DFT results

Formula; Case; Functional; Remark; Activation energy from the local Arrhenius slope for gaseous product desorption at 250 °C [eV]; 250 °C desorption rate constant of the gaseous product, as log10(k/s⁻¹)
a-HfO2 (6.7 OH/nm²); "reaction [C6H6N]* + LaCp3 → C5H5* + [C6H6N]La(C5H5)2 (LaCp3 = tris(cyclopentadienyl)lanthanum) at a full inhibitor layer of aniline (bound by aniline + OH* → C6H6N* + H2O; 4.2 per nm²), surface cell area 1.19 nm², p = 10 Pa"; transition-state theory on rev-vdW-DF2//r2SCAN+rVV10; "not checked against measurements; one patch of a glass that a learned potential made; with estimated vibrations"; 1.33; 6.8
methylated amorphous SiO2 (a model of SiOCH), with 2.8 Si-CH3 and 1.4 OH per nm²; reaction O-H* + Co(iPr-amd)2 → O-Co(iPr-amd)* + HiPr-amd (Co(iPr-amd)2 = bis(N,N'-diisopropylacetamidinato)cobalt), 1.45 nm² cell, gas at 10 Pa; transition-state theory on ωB97M-V//r2SCAN+rVV10; "not checked against measurements; one patch of a glass that a learned potential made; the slab may have a lower form"; 1.24; 7.6